Simulation summary

Calculations on the gas-phase protolysis Ru(CH3)Cp(CO)2 + HCOOH → Ru(HCOO)(CH3)(CO)2 + CpH with ωB97X-D3(BJ) yield a reaction entropy change ΔS at 298 K and a pressure of 1 bar of 11.1 J/(mol K) and a zero-point energy correction to the reaction enthalpy of -3.4 kJ/mol.

Calculations on the gas-phase abstraction ScCp2Cl + GeH3 → ScCp2 + GeH3Cl with ωB97X-D3(BJ) yield a reaction entropy change ΔS at 298 K and a pressure of 1 bar of 4.4 J/(mol K) and a zero-point energy correction to the reaction enthalpy of 0.4 kJ/mol.

With ωB97X-D3(BJ), we obtain for the insertion reaction BBr3 + GeH2 → BBr2GeH2Br in the gas phase a reaction entropy change ΔS at 298 K and a pressure of 1 bar of -144.3 J/(mol K) and a zero-point energy correction to the reaction enthalpy of 14.5 kJ/mol.

Calculations on the gas-phase oxidative addition Rh(C2H4)(acac) + N2H4 → Rh(C2H4)(acac)(NH2)2 (acac: acetylacetonate) with ωB97X-D3(BJ) yield a reaction entropy change ΔS at 298 K and a pressure of 1 bar of -169.1 J/(mol K) and a zero-point energy correction to the reaction enthalpy of 0.9 kJ/mol.